Calculated properties

Formula; Space group; Case; Method; Remark; Result
CH3CH2OH* → CH2CH2OH* + H* on acac-precovered Mo(110) (2.3 acac/nm²); -; 1.75 nm² cell, acac: acetylacetonate; rev-vdW-DF2; "this method missed its lab check on clean surfaces' barriers; the layer has a lower arrangement that the search missed"; "energy barrier for the surface reaction from the adsorbed initial state 0.81 eV; reverse Ea relative to isolated adsorbed products 0.94 eV"
non-crystalline La2Si2O7; -; reaction Si-O + HCl → Si-Cl + H-O of one molecule with one Si-O bond, at one 1.6 Å bond picked for a low transition state, with the attacked Si bonded to 4 O, and the leaving O to 1 Si and 2 La at angles of 95° and 116° to the bond; r2SCAN+rVV10; "a learned potential made the glass; other bonds change too; the molecule falls apart with no barrier; the attacked bond doesn't fully break"; reaction-energy zero-point correction ΔZPE (free gas and pristine glass as reference) 0.18 eV
α-In2Se3-type monolayer Al2SSe2 (Se-Al-S-Al-Se, bottom to top); -; in a form with sixfold metals and the middle anion off-centre, on the polar form's lattice; DFT (LDA); not checked against measurements; energy relative to the polar phase 122.72 meV per 5-atom cell
amorphous In-Ga-Zn-O (In:Ga:Zn = 3:2:1); -; "O atom (bonded to 4 In; 3.41 Å from the defect) at an O vacancy (charge +2; the missing O was bonded to 4 In; nearest metals In at 2.2 Å, In at 2.4 Å, In at 2.5 Å, In at 2.5 Å and In at 3.0 Å)"; DFT (r2SCAN); "such values missed their lab check; a learned potential made the glass; the sign means little, as η is near 1"; "¹⁷O quadrupolar coupling constant C_Q -1.87 MHz; asymmetry ηQ of the quadrupole coupling tensor 0.97"
4H-SiC; P6_3mc; O–C defect pair (OC–CSi), 4H polytype, charge +1, spin 1/2, on the hexagonal site of C and the quasi-cubic site of Si, about Cs symmetry, nucleus: Si with 4 C at 1.87 to 1.93 Å, 3.04 Å from the atom with the most spin, mean of 2 alike; r2SCAN on HSE06 geometries; the isotropic part lacks core polarization; "²⁹Si Fermi contact term -17.3 MHz; axial component b of the ²⁹Si hyperfine tensor (A∥ = a + 2b) -2.29 MHz"
pre-reactive complex in the gas-phase reaction of NbF5 with CH3C(O)OH forming Nb(CH3C(O)O)F4 and HF; -; singlet; PBE0-D3(BJ)//ωB97X-D3(BJ); not checked against measurements; enthalpy change from the free reactants at 298 K -102.3 kJ mol⁻¹
tetragonal rutile SnO2; -; Ga–Al defect pair (GaSn–AlSn), charge -1, spin 1/2, about Cs symmetry, nucleus: Sn with 6 O at 2.04 to 2.11 Å, 3.6 Å from the atom with the most spin; DD-PBE0 on HSE06 geometries; -; ∫(ρ↑ − ρ↓) dV over the atom's Voronoi cell 0.000 electrons
Ca- and Ta-codoped o-HfO2 (Pca2₁), Ca at 3.12% and Ta at 6.25% of the cation sublattice; -; stress-free, one quasi-random Hf29Ta2CaO64 cell; hybrid DFT (HSE06); not checked against measurements; theoretical E_gap (counting any defect levels) 5.38 eV
m-ZrO2; -; N–C defect pair (NO–CO), charge 0, spin 1/2, on the O site with 4 Zr at a mean 2.21 Å and the O site with 3 Zr at a mean 2.09 Å, about C1 symmetry, nucleus: Zr with 6 O at 2.07 to 2.31 Å and 1 C at 2.41 Å, 3.69 Å from the atom with the most spin; PBEsol on HSE06 geometries; "this charge is never the stable one; the isotropic part is numerically unsure by about 3 MHz; the isotropic part lacks core polarization"; ⁹¹Zr Fermi contact term A_iso -4.10 MHz
CH3 adsorbed on the mixed aluminum/iridium-terminated (110) face of IrAl already covered with 2.9 CH2CHCH2 species per square nanometer; -; 1.02 nm² cell; rev-vdW-DF2; -; "shortest C-Ir distance (adsorbate C, surface Ir) 2.17 Å; C–H bond length in the adsorbate 1.10 Å"
alpha-Al2O3; -; Mn interstitial defect (Mn_i), in the lowest form on its migration path; DFT (PBEsol); "a rival form or path lies close; the supercell may bias an open shell's anisotropy; not checked against measurements"; "algebraically smallest eigenvalue of Pij, the elastic dipole tensor, in the +1 charge state with EF at the valence-band edge (positive if the crystal expands) 9.7 eV; second-largest principal value of the elastic dipole tensor Pij at q = +1 with the Fermi level at the valence band edge (positive sign for expansion) 9.7 eV; largest principal value of the elastic dipole tensor in charge state +1 with the Fermi level at the VBM (positive for lattice expansion) 21.5 eV"
In-Zn-O in the amorphous phase (In:Zn at. ratio 2:1); -; "In atom (bonded to 5 O; 2.93 Å from the defect) at an O vacancy (charge +2; the missing O was bonded to 2 In and 1 Zn; nearest metals Zn at 1.5 Å, In at 2.1 Å, Zn at 2.7 Å, In at 2.9 Å and Zn at 3.1 Å)"; DFT (r2SCAN); "not checked against measurements; a learned potential made the glass; without the cell's charged background, about 0.2 eV higher per unit of positive charge; with the core hole its sign may differ"; "In 1s XPS binding energy shift (initial-state approximation) referenced to the mean of all In sites in the defect-free film 0.15 eV; In 1s binding energy shift in the initial-state approximation, relative to the same atom without the defect -0.15 eV"
GeF3-SnH3 + HO2⁻ reaction in aqueous solution (Ge–Sn bond oxidation, GeSn cluster model); -; 3 further explicit waters, etchant at 1 mol/L, multistep oxidation; r2SCAN-D4/SMD//B3LYP-D4; "this method missed its lab check; another path, with a much lower barrier, may be taken instead; a lower path may exist"; "Δ‡G at 25 °C (greatest increase from the reactants or any preceding local minimum, counting those off the path) 57.9 kJ mol⁻¹; log10 of the per-bond transition state theory rate in s⁻¹ at 25 °C in 1 M etchant 2.7"
Al; Fm-3m; randomly distributed substitutional Ir on Al sites, 2.9 per 100 lattice sites; DFT (PBEsol); -; "RMS atomic displacement from lattice sites 0.06 Å; maximum principal strain of any cell against the equal-volume ideal crystal, uncertainty up to 2 percentage points 0.7 %"
GaN(10-10), with one NH2 on each top Ga and one H on each top N; -; band of the rock of NH2 bonded to Ga and Hf (one mode per cell) at the reacting site after the step N-H* + HfCl4 → N-HfCl3* + HCl, 1.0 nm² cell; r2SCAN+rVV10; the product may have lower forms; "vibrational frequency in the harmonic approximation 594 cm^-1; ν̃_harm with H replaced by ²H 462 cm^-1"
SiH3CH3 adsorbed on Si-terminated NiSi2(111) precovered with 15.6 Ni per nm²; -; 1.15 nm² cell; rev-vdW-DF2; -; "shortest Si-Ni distance (adsorbate Si, surface Ni) 2.41 Å; d_min(Si_ads-Si_surf) 2.74 Å; shortest H-Ni distance (adsorbate H, surface Ni) 1.54 Å; C–H bond length in the adsorbate 1.10 Å; C–Si bond length in the adsorbate 1.90 Å; largest Si-H bond length inside the adsorbate 1.74 Å"
amorphous In-Ga-Zn oxide (In:Ga:Zn = 1:3:6); -; "O atom (bonded to 1 In, 1 Ga and 1 Zn; 2.65 Å from the defect) at interstitial H (charge +1; as a hydroxyl; nearest metals Ga at 2.5 Å, Zn at 2.6 Å, In at 3.0 Å, Zn at 3.0 Å and Zn at 3.1 Å)"; LAK on r2SCAN geometries; "such values missed their lab check; a learned potential made the glass"; ¹⁷O quadrupolar coupling constant C_Q 4.08 MHz
H diffusion along the coincidence interface of Mo(110) with Si-terminated 3C-SiC(111); -; matched at 6:5 surface cells, rotated by 19.5°, SiC strained by 2.3% and 0.2%; RPBE; "the same calculation in r2SCAN missed its lab check; an idealized interface"; segregation energy from the energetically most favorable site in bulk molybdenum (negative if exothermic) -0.71 eV
clean (100) facet of MgO; -; ordered monolayer of the carboxylic acid C13H26O2 (R-COOH → RCOO* + H*, R = dodecyl, H* on a surface anion), 3.25 molecules per nm², 2 per cell; optB88-vdW on rev-vdW-DF2 geometries; "this kind of calculation missed its lab check; such changes were mostly too negative"; ΔΦ (vacuum level shift, no band bending) 0.78 eV
m-HfO2; -; vacancy–Lu defect pair (VO–LuHf), on the O site with 3 Hf neighbours at a mean 2.08 Å, net spin 0 μB at charge -1 and 1 μB at charge -2; hybrid DFT (HSE06); the pair isn't bound at some charges; "generalised configuration coordinate offset ΔQ between the -1 and -2 charge states 2.05 amu^½ Å; largest single-atom relaxation between charge states -1 and -2 0.12 Å"
reaction SiH3CH3* → CH3* + SiH3* on Mo/Si-terminated tetragonal MoSi2(110); -; -; optB88-vdW//rev-vdW-DF2; not checked against measurements; reaction energy with each species adsorbed separately 0.45 eV
silicon dangling bond with two N neighbors and one O neighbor, near the interface between Si(001) and Si2N2O; -; 3.4 Å into the amorphous Si2N2O from interface 2, total charge 0, reaction: Si• + HF → Si-F + H; r2SCAN + harmonic transition-state theory; "one path at one site in one model; the released atom ends up bonded, not free; an end point may not be fully relaxed; more than one step, with one saddle converged; only H's modes are counted; no tunnelling; not checked against measurements"; "ratio of reverse rate constants for H and D, kr(H)/kr(D), at 125 °C 1.9; ratio of reverse rate constants for H and D, kr(H)/kr(D), at 400 °C 1.6"
BAs (F-43m) with Se on 3.12% of the As sites (1.1×10²¹ cm⁻³); -; periodic array of neutral dopants, at the undoped r2SCAN lattice, no spin-orbit coupling; HSE06 on r2SCAN geometries; not checked against measurements; "Fermi level relative to the conduction band minimum in the rigid-band model of the undoped host with the same number of electrons 0.307 eV; electronic density of states at EF from the undoped band structure, rigidly filled with the same number of conduction electrons 6.7e+21 per eV per cm³"
amorphous InGaZnO4 with 6.9 OH per nm²; -; "band of the bend of OH bonded to Ga and W (the highest in wavenumber of 3 such; 2 modes per cell) at the reacting site after the step O-WF5* + H2O → O-WF4(OH)* + HF (earlier: WF6 binds at O-H and loses F as HF), 1.2 nm² cell"; r2SCAN+rVV10; "such values missed their lab check in r2SCAN+rVV10; one small patch, and a learned potential made the glass; the product may have lower forms"; "harmonic vibrational frequency (intensity-weighted average) 942 cm^-1; ν̃_harm with H replaced by ²H 744 cm^-1"
In-Ga-O in the amorphous phase (In:Ga at. ratio 3:1); -; "In atom (bonded to 6 O; 2.62 Å from the defect) at interstitial H (charge -1; as a hydroxyl; nearest metals Ga at 2.3 Å, In at 2.4 Å, Ga at 2.6 Å, In at 2.6 Å and In at 3.4 Å)"; HSE06 on r2SCAN geometries; "such values missed their lab check, which had only other elements; a learned potential made the glass; it may ionize in a larger cell; metals trap two of the electrons, and in HSE06 such forms are almost never as stable as charge +1"; ¹¹⁵In quadrupolar coupling constant C_Q 198 MHz
Bi atom dissolved interstitially in amorphous Ru80P20; -; relaxed from the largest voids, mean over sites; DFT (r2SCAN); a learned potential made the glass; "Bader partial charge of bismuth at the transition state of the lowest-activation-energy hop 0.48 e; Bader atomic volume of Bi at the saddle point of the lowest-barrier jump 18.8 Å3; Bi magmom at the transition state of the easiest hop 0 μ_B; first-neighbor distance of Bi at the saddle of the hop with the lowest activation energy 2.61 Å"
dissociation of adsorbed Ti(CH3)Cl3 into adsorbed TiCl3 and CH3 on Al-terminated Al3Ti(110) with 17.1 preadsorbed H atoms per nm²; -; 1.4 nm² cell; rev-vdW-DF2; "this method missed its lab check on clean surfaces' barriers; the saddle has no imaginary mode on a rigid slab; the layer rearranges into a higher form than its reference, and a lower one may exist; the search may have missed a lower arrangement of the layer"; energy barrier for the surface reaction from the adsorbed initial state 0.20 eV
gas-phase dissociative electron attachment e⁻ + SeCl(NHtBu) → Se(NHtBu)⁻ + Cl; -; -; PBE0-D3(BJ)//ωB97X-D3(BJ); not checked against measurements; thermochemical threshold Eth(0 K) 1.30 eV
rutile GeO2; -; Ge-site Ru (RuGe), charge +1, spin 3/2, about D2h symmetry, nucleus: Ge with 6 O at 1.87 to 1.95 Å, 3.48 Å from the atom with the most spin, mean of 4 alike; DD-PBE0 on HSE06 geometries; the sign means little, as η is near 1; nuclear quadrupole coupling constant CQ of ⁷³Ge 19.8 MHz
ZB GaAs; -; O–Ga defect pair (OAs–GaAs), in its lowest form at each charge; hybrid DFT (HSE06); -; "formation energy change ΔE_form of the defect in charge state 0 for a -1.5% hydrostatic change in cell volume -65 meV; formation energy change ΔE_form of the defect in charge state 0 for a +1.5% hydrostatic change in cell volume 55 meV; formation energy shift for q = 0 under -2% in-plane biaxial strain on (001), energetically preferred orientation -183 meV; formation energy shift for q = 0 under +2% in-plane biaxial strain on (001), energetically preferred orientation 4 meV; change in defect formation energy at -1% strain under uniaxial stress along [110] for charge state 0, most favorable orientation -96 meV; change in defect formation energy at +1% strain under uniaxial stress along [110] for charge state 0, most favorable orientation -43 meV"
reaction IrCp(CO)2* + O* → IrCp(CO)* + CO2* on Ir(211) precovered with 7.7 O per nm²; -; 1.82 nm² cell; RPBE//rev-vdW-DF2; "an adsorbed state may be short-lived; the barrier may be too low, as DFT didn't follow the whole path; DFT didn't follow the whole path"; transition-state energy relative to the separately adsorbed reactants 2.08 eV
metathesis reaction InH2F + SiH4 → InH3 + SiH3F in the gas phase; -; -; PBE0-D3(BJ)//ωB97X-D3(BJ); not checked against measurements; activation enthalpy at 298 K relative to the separated reactants on the singlet surface -1.2 kJ mol⁻¹